Compound  Case  Functional  Remark  s-orbital spin population in the atom's PAW sphere [electrons]
InGaZnO₄ (amorphous, low density, 4.75 g/cm³)  H atom (neighbours Zn at 1.65 Å (which has 3 O), In at 2.08 Å (5 O); nearest O at 2.48 and 2.62 Å) at interstitial H (charge 0; as H on metal; nearest metals Zn at 1.6 Å, In at 2.1 Å, Zn at 3.2 Å, In at 3.5 Å and Ga at 3.6 Å)  LAK on r²SCAN geometries  a learned potential made the glass; the structure isn't a minimum in HSE06; this form is never the stable one in HSE06  0.145